Simulation summary

Na$_2$Ba$_4$C$_{12}$H$_7$ (space group P-3m1) / r2SCAN+rVV10 / ρ$_{calc}$: 3.50 g/cm^3 / cohesive energy (E$_{coh}$): 5.11 eV per atom / total DOS at the Fermi energy: 0.129 per eV per atom